[PBEsol] KBiO3 [R-3c]: formation energy = -1.18 eV/atom